Computed values

According to PBEsol ΔSCF on r2SCAN geometries, a Zr atom (bonded to 5 O at 1.98 to 2.29 Å and 1 N at 2.26 Å; 2.3 Å into the amorphous ZrO2 from the electrode's outer plane) in a stack of TiN(001)/a-ZrO2/TiN(001) stack (remark: atoms' shifts narrowly missed their lab check; one small model of the interface; the stack has a lower, rebuilt form; a final state screened by an electron from the metal, up to 1 eV under the poorly screened one; the oxide's binding energies are probably too high) has a shift in Zr 3d core-electron binding energy (CEBE) on going from ZrF4 gas (vacuum-level zero) to the solid (Fermi-level zero) of -9.39 eV.